First-principles data

Task: estimate the r2SCAN+SOC result for p-type transport in In(TeO3)F (P21/c).
Answer: highest power factor over relaxation time (300 K) 6.7 ×10¹⁰ W/(m K² s), highest power factor over relaxation time (600 K) 12 ×10¹⁰ W/(m K² s) and highest power factor over relaxation time (900 K) 15 ×10¹⁰ W/(m K² s)

Q: What does DFT-r2SCAN give for Al3O3(PO4) (R3m)?
A: The static dielectric constant is 7.